First-principles data

hexagonal germanium selenide in P63/mmc, hexagonal, +2.4% biaxial strain in the (10-10) plane, other dimensions held / r2SCAN / density of states within about 0.2 eV of the Fermi level: 0.125 states/eV per atom / energy relative to the unstrained cell: 11.22 meV/atom / mean in-plane stress, positive in tension: 3.144 GPa
tetragonal Ag3Hf8Ni in P4/mmm, tetragonal / LDA / theoretical band gap: 0.0 eV